DFT results

Ti2Ni (No. 227), Ga_Ni defect, 1 in 8 | MS1 (remark: doubtful: it includes the strain energy of another functional's geometry) | substitution energy E_sub -0.06 eV
WMo2VSe8 (No. 25) | DFT (PBEsol) | DOS within ~0.4 eV of EF 0.374 states/eV per atom
La4As2SbBi (P2/m) | r2SCAN+SOC (remark: doubtful: the average over energy may be far from the value at the Fermi level itself, and can even change the other way) | DOS within ~0.4 eV of EF 0.157 states/eV per atom
Mg4CdZn3O8 (No. 6), V_Zn^{×} defect (site 3 of 3), 32-atom cell, from the pure elements | DFT (PBEsol) | formation energy E_f 6.05 eV
Pb4CdS5(100) surface (No. 71), 8.2 Å film | rev-vdW-DF2 (remark: doubtful: the cells may differ in a second way, such as a distortion that only some of them made, so their differences needn't come from the stated change) | calculated bandgap energy 1.27 eV
Fe2Pt3Ni3 (No. 47), Pt_Ni^{×} defect (site 3 of 3), 32-atom cell | r2SCAN+rVV10 | DOS within ~0.4 eV of EF 0.624 states/eV per atom | spin polarization around the Fermi energy -56.40 % | total spin magnetic moment of the cell 41.3 Bohr magnetons | maximum site-projected spin moment 3.437 Bohr magnetons
Mo3N2(10-11) surface (No. 166), 9.8 Å film | r2SCAN+rVV10 | E_surf 3.01 J/m²
Zr5Pb3Sb (No. 193), Al_Pb defect, 1 in 12 | hybrid DFT (HSE06) | substitution energy E_sub 0.02 eV